Task: estimate the LDA on r2SCAN+rVV10 geometries result for a free-standing (111) film of 2 cation layers cut from polar orthorhombic (Pca21) HfO2 (polar axis c, in-plane lattice relaxed, with areas as cut, bare, faces named by its polarization as cut) (remark: not checked against measurements).
Answer: E(parent bulk) − E(monoclinic P21/c bulk) 48.6 meV per cation

Task: estimate the PBEsol on r2SCAN+rVV10 geometries result for an unsupported (110) nanosheet comprising 6 cationic layers of t-ZrO2 (P42/nmc) (orientation given for a 3.6 × 3.6 × 5.2 Å bulk cell, each surface with 1 NH in place of 1 O per 26 Å²) (remark: not checked against measurements).
Answer: E(parent bulk) − E(monoclinic P21/c bulk) 78.7 meV per cation

Task: estimate the r2SCAN on r2SCAN+rVV10 geometries result for a polar o-phase (Pca21) Hf0.5Zr0.5O2 (010) film with 2 layers of metal ions and vacuum on both sides (polar axis [001], Hf planes alternating with Zr planes, O → 2 F substitution at a coverage of 2 per 27 Å² on each surface) (remark: not checked against measurements).
Answer: E(parent bulk) − E(monoclinic P21/c bulk) 54.6 meV per cation